Task: estimate the the study of a defect in DD-RSH-CAM (with r²SCAN+rVV10's lattice and size correction) result for the v_S defect in monoclinic AcSBr (#14).
Answer: anion vacancy donor level below the conduction band minimum (DD-RSH-CAM) 1.45 eV, defect acceptor level above the VBM (DD-RSH-CAM) 4.65 eV and distance of the deepest charge transition level from the closer band edge, calculated with DD-RSH-CAM 2.21 eV

Task: estimate the r2SCAN meta-GGA result for Na2B5C2N3 (C2221).
Answer: calculated E_gap 1.40 eV

Q: What does r2SCAN meta-GGA give for a (11-20)-oriented rhombohedral Ca4NiO6 surface (#167) (spin-unpolarized)?
A: The ionization potential (IP) is 4.22 eV.

Q: What does r2SCAN meta-GGA give for Ba2AlTaO6 (Fm-3m)?
A: The mass density is 7.58 g/cm³, the energy above the lowest-energy combination of other phases is 0 meV/atom and the cohesive energy per atom is 6.55 eV/atom.

Q: What does r2SCAN meta-GGA give for the C_i defect in hexagonal Re3Pt9B4 (#189)?
A: The E_bind (single C interstitial) is 1.14 eV, the effective volume of one added carbon atom is 4.5 Å³ and the ΔM_tot of the cell on adding one C atom is 0.00 Bohr magnetons.

Task: estimate the r2SCAN meta-GGA result for a (1 0 5)-oriented orthorhombic LaTi3NbN5 surface (#25).
Answer: specific surface energy 1.25 J m-2

Task: estimate the r²SCAN+rVV10 result for orthorhombic GdSI (#59).
Answer: mass density 5.02 g/cm³, energy above the lowest-energy combination of other phases 14 meV/atom and cohesive energy per atom 4.97 eV/atom
Measurements on GdSI (hexagonal, P-6) find a density of 4.98 g/cm³ (X-ray density).

Task: estimate the r²SCAN+U result for orthorhombic ordered Mg1.5Cd0.5VF6 (#35).
Answer: volume per atom 12.1 Å³/atom

Q: What does DFT (PBEsol) give for BaCu2CdO4 (I-42m)?
A: The compression modulus is 121 GPa.

Q: What does r2SCAN meta-GGA give for hexagonal Ti2TaZnC2 (#194)?
A: The compression modulus is 169 GPa.

Q: What does r²SCAN+rVV10 give for NaSc12Zr9S24 (P-62m)?
A: The volume per atom is 19.0 Å³/atom.

Task: estimate the r2SCAN meta-GGA result for a (0 0 1)-oriented monoclinic Li4CoNi2CuSn4 surface (#11).
Answer: specific surface energy 0.85 J m-2

Task: estimate the r2SCAN meta-GGA result for the He_i defect in orthorhombic LaO(O2) (#63).
Answer: E_bind (single He interstitial) -1.18 eV, effective volume of one added helium atom 10.6 Å³ and ΔM_tot of the cell on adding one He atom 0.00 Bohr magnetons

Task: estimate the r2SCAN meta-GGA result for Co15OsAl15B (Cm).
Answer: formation energy from the elements -0.47 eV/atom

Task: estimate the HSE06 hybrid DFT result for B4AsP3 (P-43m).
Answer: calculated E_gap 1.89 eV

Task: estimate the BEEF-vdW, on RPBE's structures result for a (0001)-oriented trigonal Zr24Ti8InPb18C16As surface (#156) (slab: large).
Answer: ΔE_OH* (BEEF-vdW) 0.69 eV

Q: What does r2SCAN meta-GGA give for the (110) surface of Pb2Pd2O7 (Fd-3m)?
A: The specific surface energy is 0.74 J m-2.

Q: What does r2SCAN meta-GGA give for cubic Pd37Se30 (#221)?
A: The formation energy from the elements is -0.36 eV/atom.

Task: estimate the HSE06 hybrid DFT result for chalcopyrite MgSnSb2.
Answer: calculated smallest direct gap 1.03 eV and calculated Eg^SOC 0.81 eV

Q: What does r2SCAN meta-GGA give for HfMo2O8 (P63/m)?
A: The volume per atom is 20.4 Å³/atom.

Q: What does HSE06 hybrid DFT give for orthorhombic Li2Cr2O7 (#62)?
A: The calculated E_gap is 4.15 eV.

Task: estimate the r2SCAN meta-GGA result for monoclinic RbScSnO4 (#6).
Answer: formation energy from the elements -2.50 eV/atom

Q: What does optB86b-vdW give for monoclinic Ga3Te2S (#12)?
A: The formation energy from the elements is -0.41 eV/atom.

Q: What does r2SCAN meta-GGA give for orthorhombic Lu6Fe4Pd5 (#65)?
A: The calculated E_gap is 0.00 eV.